Calculated properties

Crystal & Symmetry & Case & Method & Remark & Result & measured \\
\hline
SrBeSbH & P3m1 & +3% uniaxial strain along [0001] & PET-MAD-S 1.6 (machine-learned potential) & - & lowest optical phonon frequency at Γ (imaginary shown as negative) 114.8 cm-1 & - \\
W4Mo & Fmmm, orthorhombic & ε_[010] = +2.4%, uniaxial & EAM (force field) & - & ΔE vs. the undeformed cell 10.86 meV/atom; uniaxial tensile stress (negative in compression) 9.175 GPa & - \\
Rb2Na2HgAs2 & R-3m, rhombohedral & - & mBEEF & - & E_f -0.49 eV per atom & - \\
BaSr2CaO4 & Cmmm, orthorhombic & biaxially strained by -0.8% in the (001) plane & DFT (PBEsol) & - & total (electronic + ionic) dielectric constant 24.1 & - \\
Cs3RbSe2 & P-4m2, tetragonal & - & DFT (PBEsol) & without LO-TO splitting & highest optical phonon frequency at Γ 106 cm-1 & - \\
Rb3K3Hg3Te2Se & Imm2, orthorhombic & - & PBEsol+D3(BJ) & - & E_mix (ref. RbKHgTe and RbKHgSe, both F-43m) -4.016 meV/atom & - \\
MgGeP2 & I-42d, tetragonal & - & r2SCAN meta-GGA & - & calculated direct band gap 1.735 eV & MgGeP2 (sphalerite, F-43m): band gap = 2.0 eV \\
In2AlGa2P4As & Cm, monoclinic & - & DFT (PBEsol) & doubtful & total (electronic + ionic) dielectric constant 13.5 & - \\
CaCN2 & P63/mmc, hexagonal & - & r²SCAN50 & - & calculated direct band gap 7.456 eV & - \\
Li2CdI4 & Cmmm, orthorhombic & - & r2SCAN meta-GGA & - & volumetric mass density 4.723 g/cm^3; mean distance to the closest neighbouring atom 3.011 Å; cell length a 8.577 Å; b-axis length 12.15 Å; c-axis length 4.276 Å; average bond length from Li to its 6 closest atoms 3.032 Å & - \\
Li2ZnPbO4 & I-42m, tetragonal & - & SevenNet-0 (machine-learned potential) & - & elastic stiffness c44 40.43 GPa; ν_H 0.328; longitudinal sound velocity v_l (polycrystalline) 4.320 km/s; shear sound speed (polycrystalline) 2.188 km/s; elastic-constant Debye temperature T_D 311.7 K & - \\
ScWN3 & P21/m & - & DFT (PBEsol) & - & electron band mass 0.68 m₀ & - \\